Calculated properties

Crystal	Space group	Functional	Crystallographic density D$_{x}$ [g/cm3]	⟨d$_{NN}$⟩ [angstrom]	Unit-cell edge length a [angstrom]	c [angstrom]	Mean first-shell distance at the Ga site [angstrom]
GaBNP	P3m1, trigonal	rev-vdW-DF2	4.024	1.948	3.104	12.42	2.251